First-principles data

We ran DFT (PBEsol) on polar orthorhombic (Pca21) HfO2 with uncompensated vacancies on 6.25% of the O sites (stress-free, Hf32O60 cell) (remark: not checked against measurements) and found that its bulk modulus K (VRH) is 196 GPa and its G$_{VRH}$ is 107 GPa.